DFT results

reduced-density amorphous InGaZnO4 (ρ = 5.24 g cm⁻³), Ga atom (bonded to 4 O; 3.37 Å from the defect) at an O vacancy holding one H (charge -1; as H on metal; the missing O was bonded to 2 In and 2 Zn; nearest metals Zn at 2.1 Å, In at 2.2 Å, In at 2.3 Å, Zn at 2.3 Å and Ga at 3.4 Å) by LAK on r2SCAN geometries (remark: such values missed their lab check; a learned potential made the glass; it may ionize in a larger cell; metals trap two of the electrons, and in HSE06 such forms are almost never as stable as charge +1) -> C_Q(⁷¹Ga) 17.1 MHz